Computed values

Crystal	System	Theory	Remark	Result
gaseous In(SiH3)2	name: bis(silyl)indium	ωB97M-V//ωB97X-D3(BJ)	-	energy change of the cation on relaxation from the neutral geometry -0.90 eV; energy of the optimised anion relative to the vertically formed anion -0.66 eV
gaseous GeFI	name: fluoroiodogermylene	ωB97M-V//ωB97X-D3(BJ)	-	energy change of the cation on relaxation from the neutral geometry -0.35 eV; energy of the optimised anion relative to the vertically formed anion -0.25 eV
gaseous GaBr3(NHMe2)	name: tribromo(dimethylamine)gallium	ωB97M-V//ωB97X-D3(BJ)	-	energy change of the cation on relaxation from the neutral geometry -0.79 eV
gaseous SbCl2(SMe)	name: dichloro(methanethiolato)antimony	ωB97M-V//ωB97X-D3(BJ)	-	energy change of the cation on relaxation from the neutral geometry -0.42 eV; energy of the optimised anion relative to the vertically formed anion -1.48 eV
gaseous SiMe3(nBu)	name: butyltrimethylsilane	ωB97M-V//ωB97X-D3(BJ)	-	energy change of the cation on relaxation from the neutral geometry -0.96 eV
gaseous TiCl4(AsH3)	name: (arsine)tetrachlorotitanium	ωB97M-V//ωB97X-D3(BJ)	-	energy change of the cation on relaxation from the neutral geometry -0.79 eV; energy of the optimised anion relative to the vertically formed anion -0.51 eV
gaseous GeH2(py)	name: dihydrido(pyridine)germanium	ωB97M-V//ωB97X-D3(BJ)	-	energy change of the cation on relaxation from the neutral geometry -0.74 eV; energy of the optimised anion relative to the vertically formed anion -0.25 eV
gaseous AlMe2Et	name: ethyldimethylaluminium	ωB97M-V//ωB97X-D3(BJ)	-	energy change of the cation on relaxation from the neutral geometry -0.88 eV
gaseous Fe(allyl)	name: (allyl)iron	ωB97M-V//ωB97X-D3(BJ)	a ground state's spin is unsure; spin-contaminated	energy change of the cation on relaxation from the neutral geometry -0.19 eV
gaseous IrCl(OH)	name: chloro(hydroxo)iridium	ωB97M-V//ωB97X-D3(BJ)	a ground state's spin is unsure; spin-contaminated; not a one-electron transition, so may not be a spectrum's first strong band	energy change of the cation on relaxation from the neutral geometry -0.10 eV
gaseous SnCl(OH)	name: chloro(hydroxo)tin	ωB97M-V//ωB97X-D3(BJ)	-	energy change of the cation on relaxation from the neutral geometry -0.48 eV; energy of the optimised anion relative to the vertically formed anion -0.21 eV
gaseous Au(PH3)	name: (phosphine)gold	ωB97M-V//ωB97X-D3(BJ)	-	energy change of the cation on relaxation from the neutral geometry -0.14 eV; energy of the optimised anion relative to the vertically formed anion -0.77 eV
gaseous Ga(O2CH)2	name: bis(formato)gallium	ωB97M-V//ωB97X-D3(BJ)	-	energy change of the cation on relaxation from the neutral geometry -1.62 eV; energy change on anion relaxation after vertical electron attachment (with structural rearrangement) -1.06 eV
gaseous AlH(AsH3)	name: (arsine)hydridoaluminium	ωB97M-V//ωB97X-D3(BJ)	the neutral has a lower form	energy change of the cation on relaxation from the neutral geometry -0.41 eV; energy change on anion relaxation after vertical electron attachment (with structural rearrangement) -1.87 eV
gaseous TiCp(NH2)	name: amido(cyclopentadienyl)titanium	ωB97M-V//ωB97X-D3(BJ)	-	energy change of the cation on relaxation from the neutral geometry -0.12 eV
gaseous Co(MeCp)	name: (methylcyclopentadienyl)cobalt	ωB97M-V//ωB97X-D3(BJ)	-	energy change of the cation on relaxation from the neutral geometry -0.04 eV; energy of the optimised anion relative to the vertically formed anion -0.04 eV
gaseous SiF2(NEtMe)	name: (ethylmethylamido)difluorosilicon	ωB97M-V//ωB97X-D3(BJ)	-	energy change of the cation on relaxation from the neutral geometry -1.22 eV; energy of the optimised anion relative to the vertically formed anion -0.85 eV
gaseous Ru(CO)3(tBu-dad)	name: tricarbonyl(1,4-di-tert-butyl-1,4-diazabutadiene)ruthenium	ωB97M-V//ωB97X-D3(BJ)	-	energy change of the cation on relaxation from the neutral geometry -0.36 eV; energy of the optimised anion relative to the vertically formed anion -0.42 eV
gaseous Ge(OH)2	name: dihydroxogermanium	ωB97M-V//ωB97X-D3(BJ)	-	energy change of the cation on relaxation from the neutral geometry -0.53 eV
gaseous TiF2(NH3)	name: amminedifluorotitanium	ωB97M-V//ωB97X-D3(BJ)	-	energy change of the cation on relaxation from the neutral geometry -0.29 eV
gaseous W(C6H6)2	name: bis(benzene)tungsten	ωB97M-V//ωB97X-D3(BJ)	-	energy change of the cation on relaxation from the neutral geometry 0.00 eV
gaseous Ru(CO)2	name: dicarbonylruthenium	ωB97M-V//ωB97X-D3(BJ)	-	energy change of the cation on relaxation from the neutral geometry -0.23 eV; energy of the optimised anion relative to the vertically formed anion -0.34 eV
gaseous GaMe2(OSiMe3)	name: dimethyl(trimethylsiloxo)gallium	ωB97M-V//ωB97X-D3(BJ)	-	energy change of the cation on relaxation from the neutral geometry -0.77 eV
gaseous Si(NEt2)	name: (diethylamido)silicon	ωB97M-V//ωB97X-D3(BJ)	-	energy change of the cation on relaxation from the neutral geometry -0.26 eV